aqueous HO2⁻ etch step that breaks the Sn-O bond of the SnO2 model cluster Sn(OH)3-OSn(OH)3 but not the etchant's O-O bond, 3 additional explicit waters, etchant concentration 1 mol/L, via initial coordination of the entering group to the metal | r2SCAN-D4/SMD//B3LYP-D4 (remark: this method missed its lab check; includes the metal's uptake of water; the metal may hold too few waters; forms with a further bridge, which can be much lower, were left out) | Gibbs energy of the reactant complex relative to the separated reactants (25 °C): -113.1 kJ/mol | Gibbs energy of the first transition state relative to the separated reactants (Sn-O forms, 25 °C): -111.1 kJ/mol | Gibbs energy of the first intermediate relative to the separated reactants (with the bond whole and a new group other than water on the metal, 25 °C): -126.8 kJ/mol | Gibbs energy of the second transition state relative to the separated reactants (2 H transfers, 25 °C): -117.2 kJ/mol | Gibbs energy of the second intermediate relative to the separated reactants (with the bond whole and a new group other than water on the metal, 25 °C): -135.0 kJ/mol | Gibbs energy of the third transition state relative to the separated reactants (Sn-O breaks, 25 °C): -95.2 kJ/mol
amorphous phase of In-Ga-Zn-O with 1:1:2 cation stoichiometry, Zn atom (bonded to 4 O; 2.87 Å from the defect) at an O vacancy holding one H (charge +1; as H on metal; the missing O was bonded to 1 In, 1 Ga and 2 Zn; nearest metals Zn at 1.6 Å, In at 2.0 Å, Ga at 2.5 Å, Zn at 3.1 Å and Zn at 3.3 Å) | DFT-r2SCAN (remark: not checked against measurements; a learned potential made the glass; includes a lasting rearrangement of the glass; without the cell's charged background, about 0.2 eV higher per unit of positive charge; with the core hole its sign may differ) | initial-state Zn 1s binding-energy shift (relative to its element's mean in the defect-free film): 0.48 eV | initial-state Zn 1s binding-energy shift (relative to the same atom without the defect): -0.09 eV
reaction SiH2FBr(g) + e⁻ → SiH2F(g) + Br⁻(g) | CCSD(T)//ωB97X-D3(BJ) (remark: not checked against measurements) | thermochemical threshold energy at 0 K: 0.85 eV
baddeleyite (zirconium(IV) oxide), iron-on-zirconium substitution, charge -1, spin 5/2, about C1 symmetry, nucleus: Zr with 7 O at 2.03 to 2.31 Å, 3.83 Å from the atom with the most spin | DD-PBE0 on HSE06 geometries | net spin on the atom (in its Voronoi cell): 0.011 electrons
the gas-phase dissociative electron attachment e⁻ + EtOH → C2H5⁻ + OH, parent molecule: ethanol | CCSD(T)//ωB97X-D3(BJ) (remark: not checked against measurements) | thermochemical threshold energy at 0 K: 4.18 eV
β-Si3N4(0001) with 6.0 NH2 and 6.0 NH per nm², band of the symmetric N-H stretch of hydrogen-bonded NH2 bonded to Si (the higher in wavenumber of 2 such; 2 modes per cell) at the reacting site after the step N-MoF5* + NH3 → N-MoF4(NH2)* + HF (earlier: MoF6 binds at N-H and loses F as HF; one surface proton had also moved), 1.5 nm² cell | rev-vdW-DF2 (remark: not checked against measurements; the product may have lower forms) | infrared intensity (per cell, field normal to the surface): 13 km/mol
gaseous SnH(OH)3⁻, doublet, anion of: hydridotrihydroxotin | ωB97X-D3(BJ) | largest O-Sn-O angle: 107 degrees
the gas-phase dissociative ionization e⁻ + Si2H5Cl → Si2H5⁺ + Cl + 2 e⁻, parent molecule: chlorodisilane | r2SCAN-D4//ωB97X-D3(BJ) (remark: not checked against measurements) | thermochemical threshold energy at 0 K: 12.25 eV
single-layer MoS2 after substitution of 2 O for each of 0.7 S atoms per nm², reaction S(surface) + O2(g) → 2 O(surface) + 1/2 S2(g), surface unit cell of 1.40 nm² | r2SCAN+rVV10 (remark: not checked against measurements) | mean reaction energy (from zero up to this coverage): -1.11 eV
diamond cubic Si (Fd-3m), Sn on Si's site next to interstitial H, charge 0, spin 1/2, about C3v symmetry, nucleus: Si with 4 Si at 2.35 to 2.36 Å, 3.95 Å from the atom with the most spin, mean of 3 alike | r2SCAN on HSE06 geometries (remark: this charge is never the stable one; sensitive to the k-mesh) | net spin on the atom (in its Voronoi cell): 0.024 electrons
an O vacancy near the interface of amorphous Al2O3 on amorphous InGa3Zn2O8, 5.0 Å into the amorphous InGa3Zn2O8 from interface 1, at a site bonded to 2 Ga + 2 Zn | TASK (remark: one site in one model; shallow levels aren't counted; includes a wider rearrangement of the stack; a lower structure may be missing) | stable charge with the Fermi level at the VBM of amorphous InGa3Zn2O8: 2 e | stable charge with the Fermi level at the CBM of amorphous InGa3Zn2O8: 0.00 e
SiO2(101) surface in the α-cristobalite phase with a silanol number of 4.9 OH/nm² (single silanols), etch step (*O)3Si(OH) + H3PO4(g) → (*O)2Si(OH)(OPO(OH)2) + *OH (H3PO4 breaking the Si-O back bond), 1.63 nm² supercell | HSE06-D3(BJ)//r2SCAN+rVV10 with a CCSD(T) cluster correction (remark: not checked against measurements) | adsorption energy before reaction (negative if bound): -1.33 eV | reaction energy (from the separated reactants to the product): -0.08 eV
amorphous Al2O3, reaction Al-O + H2 → Al-H + H-O of one molecule with one Al-O bond, at one 1.72 Å bond picked for a low transition state, with the attacked Al bonded to 4 O, and the leaving O to 3 Al at angles of 127° and 148° to the bond | r2SCAN+rVV10 (remark: this method missed its lab check on reaction energies; a learned potential made the glass; other bonds change too; the search is unsure in glasses with a metal; the attacked bond doesn't fully break; includes a lasting rearrangement of the glass) | free energy of reaction (each gas at 1 bar, 25 °C): 1.31 eV | free energy of reaction (each gas at 1 bar, 400 °C): 1.80 eV | free energy of reaction (each gas at 1 bar, 900 °C): 2.47 eV
cubic gallium monophosphide, germanium-on-phosphorus substitution | DFT-r2SCAN | Bader charge of the Ge atom (defect charge 0): -0.40 e | Bader charge of the Ge atom (defect charge -1): -0.46 e
gas-phase ion-pair formation e⁻ + S(OH)(OiPr) → S(OH)⁻ + OiPr⁺ (rearranged) + e⁻ | CCSD(T)//ωB97X-D3(BJ) (remark: not checked against measurements) | thermochemical threshold energy at 0 K: 6.92 eV
gas-phase ion-pair formation e⁻ + RhCp(CO) → RhCp⁻ + CO⁺ + e⁻ | PBE0-D3(BJ)//ωB97X-D3(BJ) (remark: not checked against measurements; a ground state's spin is unsure) | thermochemical threshold energy at 0 K: 15.37 eV